Simulation summary

When PtAu5In2 (Pmm2) is calculated with DFT-r2SCAN, the bulk modulus K is 139 GPa.
We ran r2SCAN+rVV10 on Ag17Te2 (P-1) and found that its bulk modulus K is 80 GPa.